Within mTASK, Ga2SeSTe in Cc is found to have an optical transition energy (median) of 6.693 eV. Ruddlesden-Popper Ba2ZrO4 in I4/mmm, no. 139 (uniaxial strain ε = +1% along [001]) was studied in DFT (r2SCAN), where its optical transition energy (median) equals 8.800 eV, its strain energy equals 0.707 meV atom⁻¹ and its uniaxial stress (+ tensile, − compressive) equals 1.552 GPa.